With TASK, we obtain for cobalt substituting for platinum (CoPt) (site 2 of 5) in NbPt$_{12}$Zn$_{3}$ (P4/mmm, No. 123) (1 in 24) a D(E) averaged from about 0.4 eV below to about 0.4 eV above E$_{F}$ of 0.601 states/eV per atom, a degree of spin polarisation around E$_{F}$ of -3.42 %, a total spin magnetic moment of the cell of 3.414 Bohr magnetons and a maximum local spin moment of 2.363 Bohr magnetons.
Calculations on the (100) surface of Co$_{2}$Pt$_{2}$Ni$_{3}$ (C2/m, No. 12) (4.0 Å film) with HSE12s yield an electron work function of 4.10 eV.
Calculations on ordered Cd$_{0.2}$Zn$_{0.8}$Se$_{0.6}$Te$_{0.4}$ (Imm2, No. 44) with PBEsol yield a formation energy per atom of -0.52 eV per atom.
With AM05, we obtain for Ag$_{4}$Zn (C2/m, No. 12) a D(E) averaged from about 0.2 eV below to about 0.2 eV above E$_{F}$ of 0.260 states/eV per atom.